Y5SbTe4 in I4/m, element: Sb by r2SCAN+rVV10 → span of antimony-121 isomer shifts δ over all sites 0.00 mm/s, quadrupolar coupling at the ¹²¹Sb nucleus 1.35 mm/s